{"compound": "orthorhombic Re2TiO6", "space_group": "Pbcn", "method": "r²SCAN+U", "average volume per atom [Å³/atom]": 10.4}